DFT results

## Hf in place of one Al atom 2.7 Å below the Al-terminated γ-TiAl(110) surface, indices of the four-atom cell
rev-vdW-DF2 results
remark: this method missed its lab check on pure metals
energy to replace one aluminum atom with hafnium using the elemental solids as reservoirs: 1.40 eV
seg. energy (ref. like site at depth 5.5 Å, negative favors this site): 0.03 eV

## substitutional Hf at a lattice site 2.2 Å below the stepped Ir(211) surface
BEEF-vdW on rescaled rev-vdW-DF2 geometries results
remark: the same calculation in rev-vdW-DF2 missed its lab check on pure metals
energy to replace one iridium atom with hafnium using the elemental solids as reservoirs: -2.81 eV
seg. energy (ref. like site at depth 4.6 Å, negative favors this site): -0.58 eV

## one Cu atom filling a single Mo vacancy 0.6 Å beneath the Si-terminated (110) facet of Mo$_{3}$Si
BEEF-vdW on rescaled rev-vdW-DF2 geometries results
remark: the same calculation in rev-vdW-DF2 missed its lab check on pure metals
energy to replace one molybdenum atom with copper using the elemental solids as reservoirs: 0.83 eV
seg. energy (ref. like site at depth 4.1 Å, negative favors this site): -0.92 eV

## Ni_Cu defect 2.5 Å below the Cu(110) surface
r2SCAN+rVV10 on rescaled rev-vdW-DF2 geometries results
remark: the same calculation in rev-vdW-DF2 missed its lab check on pure metals
formation energy of substitutional Ni with respect to elemental solid Cu and ferromagnetic bulk Ni: 0.09 eV
seg. energy (ref. like site at depth 3.7 Å, negative favors this site): 0.08 eV

## Rh(110) with one top-layer Rh atom replaced by Ti
r2SCAN+rVV10 on rescaled rev-vdW-DF2 geometries results
remark: the same calculation in rev-vdW-DF2 missed its lab check on pure metals
energy to replace one rhodium atom with titanium using the elemental solids as reservoirs: -2.62 eV
seg. energy (ref. like site at depth 5.2 Å, negative favors this site): 0.03 eV

## Al at an Ta site in a-TaC, arithmetic mean over sites
DFT-r2SCAN results
remark: not checked against measurements; a learned potential made the glass
E$_{sub}$ (vs. bulk Al and bulk Ta): 1.79 eV

## Si at an W site in a-WN, arithmetic mean over sites
PBEsol on r2SCAN geometries results
remark: not checked against measurements; a learned potential made the glass
E$_{sub}$ (vs. bulk Si and bulk W): 0.47 eV

## Cl substituting for one Sc atom at a depth of 2.6 Å in Sc-terminated ScSi(010), axes c < a < b, Cl relaxes off the site
BEEF-vdW on rescaled rev-vdW-DF2 geometries results
remark: the same calculation in rev-vdW-DF2 missed its lab check on pure metals; run without spin, though it may be magnetic; a whole plane shifted sideways, so it may depend on the slab's size
incorporation energy of Cl in place of Sc (Cl supplied by gaseous HCl minus ½ H$_{2}$, displaced atom going to crystalline Sc): 3.85 eV